epsilon-thulium sesquisulfide (T/K = 600) was studied in r2SCAN, where its phonon thermal conductivity along the a axis equals 2.7 W/m-K, its phonon thermal conductivity along b equals 2.7 W/m-K and its c-axis lattice thermal conductivity equals 3.4 W/m-K. Within r2SCAN, magnesium metaborate [No. 60] (T/K = 600) is found to have a lattice component of thermal conductivity (κ_l) of 4.4 W/m-K, a k_L (no isotope scattering) of 4.6 W/m-K, a κ_ph with boundary scattering for 100 nm grains of 4.2 W/m-K, a phonon thermal diffusivity D_ph of 1.3 mm²/s, a C_V per unit volume of 3.44 MJ/(m³ K) and a heat-capacity-weighted anharmonic phonon linewidth as a percentage of frequency of 4.6. perovskite terbium chromite (T/K = 600) was studied in r2SCAN+U, where its lattice component of thermal conductivity (κ_l) equals 4.6 W/m-K, its k_L (no isotope scattering) equals 4.6 W/m-K, its κ_ph with boundary scattering for 100 nm grains equals 3.2 W/m-K, its phonon thermal diffusivity D_ph equals 1.3 mm²/s, its C_V per unit volume equals 3.49 MJ/(m³ K) and its heat-capacity-weighted anharmonic phonon linewidth as a percentage of frequency equals 3.1. Within r2SCAN+rVV10, Ba3GdInS6 [R-3c] (at 600 K) is found to have a phonon thermal conductivity along the a axis of 0.93 W/m-K, a phonon thermal conductivity along b of 0.93 W/m-K and a c-axis lattice thermal conductivity of 1.3 W/m-K. Within r2SCAN, Y2CF2 [No. 164] (T/K = 300) is found to have a lattice component of thermal conductivity (κ_l) of 7.6 W/m-K, a k_L (no isotope scattering) of 7.6 W/m-K, a κ_ph with boundary scattering for 100 nm grains of 5.5 W/m-K, a phonon thermal diffusivity D_ph of 3.2 mm²/s, a C_V per unit volume of 2.41 MJ/(m³ K) and a heat-capacity-weighted anharmonic phonon linewidth as a percentage of frequency of 2.2. Within r2SCAN, inverse Heusler Fe2CoGe (T/K = 600) (remark: metallic, and in good metals electrons carry most of the heat; by PBEsol, their part is 56 W/(m K) at 300 K; the lattice part leaves out scattering by electrons, so may be too high) is found to have a lattice component of thermal conductivity (κ_l) of 7.9 W/m-K, a k_L (no isotope scattering) of 8.0 W/m-K, a κ_ph with boundary scattering for 100 nm grains of 7.1 W/m-K, a phonon thermal diffusivity D_ph of 2.3 mm²/s, a C_V per unit volume of 3.51 MJ/(m³ K) and a heat-capacity-weighted anharmonic phonon linewidth as a percentage of frequency of 1.9. Within r2SCAN, Ce4O4S3 [Pbam] (at 600 K) is found to have a phonon thermal conductivity along the a axis of 1.0 W/m-K, a phonon thermal conductivity along b of 0.81 W/m-K and a c-axis lattice thermal conductivity of 1.4 W/m-K. Sr3GaRhO6 [No. 167] (T/K = 300) was studied in r2SCAN, where its lattice component of thermal conductivity (κ_l) equals 3.3 W/m-K, its k_L (no isotope scattering) equals 3.3 W/m-K, its κ_ph with boundary scattering for 100 nm grains equals 2.7 W/m-K, its phonon thermal diffusivity D_ph equals 1.3 mm²/s, its C_V per unit volume equals 2.57 MJ/(m³ K) and its heat-capacity-weighted anharmonic phonon linewidth as a percentage of frequency equals 5.3. Ca3Sc2(SeO3)6 [No. 167] (T/K = 600) was studied in r2SCAN, where its phonon thermal conductivity along the a axis equals 1.2 W/m-K, its phonon thermal conductivity along b equals 1.2 W/m-K and its c-axis lattice thermal conductivity equals 0.87 W/m-K. La2FeGaO6 [P21/c] (at 300 K) was studied in r2SCAN+U, where its phonon thermal conductivity along the a axis equals 5.4 W/m-K, its phonon thermal conductivity along b equals 4.4 W/m-K and its c-axis lattice thermal conductivity equals 4.7 W/m-K. BaTm2O4 [No. 62] (T/K = 600) was studied in r2SCAN, where its phonon thermal conductivity along the a axis equals 2.8 W/m-K, its phonon thermal conductivity along b equals 5.3 W/m-K and its c-axis lattice thermal conductivity equals 2.5 W/m-K. Within r2SCAN, Sr3Ga4O9 [No. 2] (T/K = 600) is found to have a phonon thermal conductivity along the a axis of 1.2 W/m-K, a phonon thermal conductivity along b of 1.4 W/m-K and a c-axis lattice thermal conductivity of 1.4 W/m-K. Within r2SCAN, La3SbN2 [No. 59] (T/K = 300) is found to have a phonon thermal conductivity along the a axis of 3.7 W/m-K, a phonon thermal conductivity along b of 3.1 W/m-K and a c-axis lattice thermal conductivity of 3.0 W/m-K. Within r2SCAN, CuPtGaO4 [No. 74] (T/K = 600) is found to have a phonon thermal conductivity along the a axis of 3.3 W/m-K, a phonon thermal conductivity along b of 4.1 W/m-K and a c-axis lattice thermal conductivity of 3.2 W/m-K. Within r2SCAN, thulium vanadate [No. 141] (T/K = 600) is found to have a lattice component of thermal conductivity (κ_l) of 3.8 W/m-K, a k_L (no isotope scattering) of 3.8 W/m-K, a κ_ph with boundary scattering for 100 nm grains of 3.1 W/m-K, a phonon thermal diffusivity D_ph of 1.3 mm²/s, a C_V per unit volume of 2.94 MJ/(m³ K) and a heat-capacity-weighted anharmonic phonon linewidth as a percentage of frequency of 4.7. MgZnSeS [No. 156] (T/K = 300) was studied in r2SCAN, where its lattice component of thermal conductivity (κ_l) equals 17 W/m-K, its k_L (no isotope scattering) equals 18 W/m-K, its κ_ph with boundary scattering for 100 nm grains equals 8.3 W/m-K, its phonon thermal diffusivity D_ph equals 10 mm²/s, its C_V per unit volume equals 1.66 MJ/(m³ K) and its heat-capacity-weighted anharmonic phonon linewidth as a percentage of frequency equals 1.0.